Calculated properties

| compound | symmetry | case | functional | remark | result |
|---|---|---|---|---|---|
| oxygen interstitial embedded in the layer of an unsupported 2H-MoSe2 monolayer | - | - | rev-vdW-DF2 | - | equilibrium charge state at midgap 0.00 e |
| alpha-quartz SiO2 | - | N_O defect, total magnetic moment 2 μB for q = +1 and 1 μB for q = 0 | r2SCAN | such energies were too low in their lab check | vertical photoluminescence energy for electron capture at charge +1 4.66 eV; vertical optical ionization energy, hole to the valence band, initial charge state +1 1.94 eV |
| Si3N4 (amorphous, 4.3 NH2 + 4.3 NH per nm²) | - | Hf atom (in Cl3Hf; bonded to 3 Cl, and to 3 N of the surface) of the adsorbed product of the step N-H* + HfCl4 → N-HfCl3* + HCl, adsorbed at an areal density of 0.86/nm² | PBEsol ΔSCF on r2SCAN+rVV10 geometries | its lab check passed, but had no case like this; one small patch, and a learned potential made the glass; the surface is metastable, as it has a lower form; its calibration, in a metal, may not carry over; the product may have lower forms; less sure, as electrons probably drifted into a level that the hole pulls down; less sure for a transition metal in a compound | Hf 4f7/2 binding energy (referenced to the vacuum level of the adsorbate-free surface, calibrated to one measured line) 20.42 eV |
| a-InGaZnO (In:Ga:Zn = 3:1:1) | - | O atom (bonded to 3 In and 1 Zn; 2.93 Å from the defect) at an O vacancy holding two H (charge 0; as two H on metals; the missing O was bonded to 3 In and 1 Ga; nearest metals Ga at 1.8 Å, In at 2.3 Å, In at 2.7 Å, In at 2.7 Å and In at 3.4 Å) | LAK on r2SCAN geometries | such values missed their lab check; a learned potential made the glass | nuclear quadrupole coupling constant C_Q of ¹⁷O 1.74 MHz |
| hydroxylated α-Al2O3(0001) surface (15.3 bridging OH nm⁻²) | - | reaction O-H* + AlH3(NEtMe2) → O-AlH2(NEtMe2)* + H2 (first ligand exchange), 1.37 nm² simulation cell | transition-state theory on HSE06-D3(BJ)//r2SCAN+rVV10 | r2SCAN+rVV10 missed its lab check on barriers | log10 of the surface reaction rate constant in s⁻¹, starting from the adsorbed state, at 100 °C 4.1; log10 of the surface reaction rate constant in s⁻¹, starting from the adsorbed state, at 200 °C 5.9; log10 of the surface reaction rate constant in s⁻¹, starting from the adsorbed state, at 300 °C 7.1; log10 of the surface reaction rate constant in s⁻¹, starting from the adsorbed state, at 400 °C 7.9 |
| zinc-blende GaAs | F-43m | Er on Ga's site, neutral, 1e20 defects/cm³ | HSE06 (partly with r2SCAN force constants) + T-matrix and Boltzmann transport | the same calculation in r2SCAN missed its lab check; from a small supercell, whose images affect the defect strongly | lattice thermal conductivity at 300 K with defect scattering from the mass difference only 30.3 W/(m·K); lattice thermal conductivity κ_L at 300 K including only the force-constant perturbation of the defect 24.3 W/(m·K) |
| one H substituting for O in amorphous In2O3 | - | mean over sites, E_F = E_CBM, vs. ½O2 and ½H2 | r2SCAN | a learned potential made the glass; not checked against measurements; only 7 of 21 sites gave a value; some of its traps are shallow in r2SCAN, and may ionise in a larger cell | E_form, charge state -1 5.01 eV |
| an O vacancy with added H and F near the interface of amorphous SiO2 on amorphous InGaZnO4 | - | 1.3 Å into the amorphous InGaZnO4 from interface 1 | r2SCAN | one site in one model; this method missed its lab check | O-H bond length, charge state +2 1.024 Å; harmonic O–H stretching wavenumber in charge state +2 2580 cm-1; harmonic O–D stretching frequency, charge state +2 1878 cm-1 |
| aqueous-phase In–O bond scission by HF + H3O⁺ in the In2O3 model cluster In(OH)F(H2O)-OIn(OH)2(H2O) | - | 3 additional explicit water molecules, 1 M pre-associated etchant, alternative to the lowest pathway found, incoming group binds to the metal first | r2SCAN-D4/SMD//B3LYP-D4 | this method missed its lab check; the metal has fewer neighbors than in many solids, so may react far more easily than its film; the metal may hold too few waters; ωB97M-V's barriers on metals are below measured ones; forms with a further bridge, which can be much lower, were left out | Δ‡G at 25 °C (greatest increase from the reactants or any preceding local minimum) 48.0 kJ/mol |
| amorphous indium gallium oxide with an atomic In:Ga ratio of 1:2 | - | Ga atom (bonded to 6 O; 2.85 Å from the defect) at interstitial H (charge +1; as a hydroxyl; nearest metals Ga at 2.3 Å, In at 2.5 Å, In at 2.5 Å, Ga at 2.7 Å and Ga at 2.9 Å) | r2SCAN | such values missed their lab check; a learned potential made the glass | ⁷¹Ga NMR quadrupolar coupling parameter C_Q 15.9 MHz; EFG tensor asymmetry 0.37 |
| *MoCl2 → *MoCl + *Cl on Mo3Si(110) (Si-terminated) | - | - | harmonic transition-state theory on rev-vdW-DF2 | this method missed its lab check on barriers | log10 k_f(200 °C) in s⁻¹ 9.5; log10 k_f(300 °C) in s⁻¹ 10.2; log10 k_f(400 °C) in s⁻¹ 10.6; log10 k_b (s⁻¹ per site, unit coverages) at 300 °C 11.3 |
| gas-phase reaction BiEt3 → BiHEt2 + C2H4 | - | - | CCSD(T)//PBE0-D3(BJ) | not checked against measurements | single-step enthalpy barrier at 298 K 217.6 kJ/mol |
| H/Si(001)-(2×1), H-covered everywhere but the reaction site | - | reaction SiH3Cl(g) → SiH3* + Cl* (dissociative adsorption) at the two atoms of one dimer (bare Si and bare Si), 2.36 nm² simulation cell | transition-state theory on RPBE//r2SCAN+rVV10 | r2SCAN+rVV10 missed its lab check on barriers | log10 of the rate in s⁻¹ per unoccupied site for gas-phase reactant at 1 Torr crossing the barrier at 400 °C -0.6; log10 of the rate in s⁻¹ per unoccupied site for gas-phase reactant at 1 Torr crossing the barrier at 600 °C 0.0; log10 of the rate in s⁻¹ per unoccupied site for gas-phase reactant at 1 Torr crossing the barrier at 800 °C 0.4; log10 of the rate in s⁻¹ per unoccupied site for gas-phase reactant at 1 Torr crossing the barrier at 1000 °C 0.8 |
| CCHCHCCHCO adsorbed on Rh(211) | - | - | rev-vdW-DF2 | - | nearest-neighbour C_ads–Rh_surf distance 1.99 Å; nearest-neighbour O_ads–Rh_surf distance 2.14 Å; r_max(C–C), adsorbate-internal bonds 1.46 Å; d(C–O) in the adsorbate 1.28 Å |
| amorphous Ga2O3 (a-Ga2O3) | - | O atom (bonded to 3 Ga; 3.53 Å from the defect) at interstitial H (charge -1; as a hydroxyl; nearest metals Ga at 2.0 Å, Ga at 2.5 Å, Ga at 2.5 Å, Ga at 3.1 Å and Ga at 3.7 Å) | r2SCAN | not checked against measurements; a learned potential made the glass; metals trap two of the electrons, and in HSE06 such forms are almost never as stable as charge +1; without the cell's charged background, about 0.2 eV higher per unit of positive charge; with the core hole its sign may differ | O 1s binding energy shift in the initial-state approximation, relative to the O mean in the pristine film -0.76 eV; ΔE_B(O 1s, initial state) with respect to the same site in the defect-free cell -0.62 eV |
| Cu(111) with adsorbed CF3C(O)2CHC(O)CF2O | - | - | rev-vdW-DF2 | this method missed its lab check | E_form using H2O, CH4, HF and H2 gases as references 10.26 eV |
| diamond-cubic Ge | Fd-3m | Au_Ge defect, defect charge -1, concentration 1e20 cm⁻³, carrier-phonon scattering not included | HSE06 (partly with r2SCAN force constants) + T-matrix and Boltzmann transport | the same calculation in r2SCAN missed its lab check on dopants that give free carriers; rough, as its electronic state depends on the k-points; the force constants are rough | phonon thermal conductivity degradation (T = 300 K) 65 %; excess thermal resistivity at 300 K 27 m K/kW |
| HfO2 (Pca2₁) doped with Ce at 6.25% of the cation sublattice | - | one Hf30Ce2O64 quasi-random supercell as a single-domain (111) film, equibiaxial strain of +2%, Voigt axes set with 1 on the long axis and 3 on the polarization vector counted from the fluorite structure | r2SCAN+rVV10 | - | clamped-ion piezoelectric stress constant e33 0.61 C/m2; e33 − e33^(0), with e33^(0) the clamped-ion term -2.07 C/m2; frozen-ion elastic constant C33 425 GPa |
| Al(CH2CHCH2)Cl2 adsorbed on Al/Rh-terminated RhAl(110) | - | - | r2SCAN+rVV10//rev-vdW-DF2 | the same calculation in rev-vdW-DF2 missed its lab check | energy of adsorption (negative = exothermic) -2.86 eV; formation energy relative to Al(s), CH4(g), HCl(g) and H2(g) -1.32 eV |
| Al self-diffusion along the Σ11 (113)[1-10] symmetric tilt grain boundary in fcc Al | - | - | PBEsol | the same calculation in r2SCAN missed its lab check; may depend on the cell's width | activation energy for Al self-interstitial migration along [1-10] 0.06 eV |
| amorphous gallium zinc oxide with an atomic Ga:Zn ratio of 2:1 | - | O atom (bonded to 3 Ga at 1.85 to 1.89 Å), pristine structure from quench run 2 | HSE06 on r2SCAN geometries | such values missed their lab check; a learned potential made the glass | nuclear quadrupole coupling constant C_Q of ¹⁷O 6.41 MHz |
| cubic SrTiO3 | Pm-3m | Fe_Ti defect | DD-RSH-CAM | this charge state isn't settled | closest iron–oxygen distance, charge state -2 2.05 Å; off-center distance of the Fe dopant, charge state -2 0.00 Å |
| amorphous InGaZnO4 (a-InGaZnO4) | - | O atom (neighbours Zn at 2.09 Å (which has 3 O), In at 2.10 Å (6 O), In at 2.25 Å (5 O), In at 2.33 Å (6 O); 2.57 Å from the defect) at an O vacancy (charge 0; the missing O was bonded to 1 In, 1 Ga and 2 Zn; nearest metals Zn at 1.5 Å, Ga at 2.0 Å, Zn at 2.3 Å, In at 2.9 Å and Ga at 3.3 Å) | LAK with a full core hole on r2SCAN geometries | such values missed their lab check; a learned potential made the glass | O K-edge NEXAFS onset shift referenced to the same atom without the defect 0.07 eV; shift of the intensity-weighted mean energy of the O K-edge absorption vs. the same atom with the defect absent -0.32 eV |
| TiTaN2 | I4_1/amd | Co diffusing by the vacancy mechanism, ordered alloy, substitutional on the N site, paired with a N vacancy | optB86b-vdW on r2SCAN geometries | not checked against measurements | E_b(solute–vacancy), with E_b > 0 for attraction 0.42 eV |
| Gd,Sc-codoped t-Hf0.5Zr0.5O2 (P42/nmc) with 6.25% Gd and 6.25% Sc on the cation sublattice and 3.12% of O sites vacant for charge compensation | - | fully relaxed, single Hf14Zr14Gd2Sc2O62 SQS | r2SCAN | the same calculation in r2SCAN+rVV10 missed its lab check; the polar phase is strongly distorted | energy above the polar orthorhombic phase (Pca2_1) 0.0 meV per formula unit |
| amorphous HfO2 with 6.7×10¹⁴ F atoms/cm² | - | reaction Hf* + 4 F* + Si(CH3)3(OCH3)(g) → Hf vacancy + HfF3(OCH3)(g) + SiF(CH3)3(g) at a top Hf atom (originally bonded to 5 F and 1 O), in-plane supercell area: 1.19 nm2 | r2SCAN+rVV10 | this method missed its lab check on which materials etch; one patch of a glass that a learned potential made; the surface is metastable, as it has a lower form | total reaction energy per atom removed 4.13 eV |
| non-crystalline GeO2 | - | reaction Ge-O + HF → Ge-F + H-O of one molecule with one Ge-O bond, breaking one 1.73 Å bond, chosen for its low saddle-point energy, between an attacked Ge with 4 O ligands and a leaving O linking 2 Ge at an angle of 130° | r2SCAN on r2SCAN+rVV10 geometries | the same calculation in r2SCAN+rVV10 missed its lab check on reaction energies; a learned potential made the glass; other bonds change too; the attacked bond doesn't fully break | overall reaction energy from the free gas molecule and guest-free glass to the product (negative if downhill) -0.26 eV |
| breakdown of AlH(CH3)2Cl already adsorbed on Al/Ir-terminated IrAl(110) into AlH(CH3)Cl* and CH3* | - | - | optB88-vdW//rev-vdW-DF2 | the same calculation in rev-vdW-DF2 missed its lab check; a bond is so stretched that an adsorbate may be little more than its pieces; the barrier may be far too high, as the path may not begin at the reactant's lowest pose; no saddle, as the path falls straight to the products | peak energy of the proposed reaction pathway with respect to the adsorbed reactant 0.24 eV |
| gas-phase dissociation Rh(NMe2)3 → Rh(NMe2)2 + NMe2 | - | - | r2SCAN-D4//ωB97X-D3(BJ) | not checked against measurements | ΔE_diss(0 K) 2.55 eV |
| F_O defect in a-In-Ga-O (In/Ga = 2/1) | - | - | HSE06 (relaxed in HSE06) | a learned potential made the glass; not checked against measurements; the sites that gave a value needn't be typical | width (standard deviation) of the distribution over sites of V_O filling energies (from half a molecule of F2, charge going from 0 to +1, E_F = E_CBM) 0.24 eV; width (standard deviation) of the distribution over sites of V_O filling energies (from half a molecule of F2, charge going from +2 to +1, E_F = E_CBM) 0.40 eV |
| gaseous As2H4⁺ | - | doublet, cation of: diarsane | ωB97X-D3(BJ) | - | zero-point energy 0.862 eV; harmonic wavenumber of the lowest-frequency vibration 220 cm-1; highest vibrational frequency in the harmonic approximation 2343 cm-1 |
| NiAl | Pm-3m | Si on Al's site | PBEsol + defect scattering theory | not checked against measurements | dρ_0/dc (c → 0) 0.740 μΩ cm per at.% |